Calculations on a single Mo adatom on monolayer MoTe2 with HSE06//r2SCAN+rVV10 (remark: the same calculation in r2SCAN+rVV10 missed its lab check on barriers; the adatom is metastable, as it's lower once it enters or rearranges the surface; functionals disagree on its spin) yield a hopping diffusion barrier in the easiest direction of 0.159 eV. Calculations on the isolated neutral As–Cd diatomic system (screened-to-unscreened ratio of the internuclear potential, for the lowest state found) with scalar-relativistic r2SCAN (remark: not checked against measurements) yield a screening function (0.7 Å apart) of 0.0232, a screening function (0.8 Å apart) of 0.0164, a screening function (0.9 Å apart) of 0.0114, a screening function (1 Å apart) of 0.00785, a screening function (1.1 Å apart) of 0.00538 and a screening function (1.2 Å apart) of 0.00371.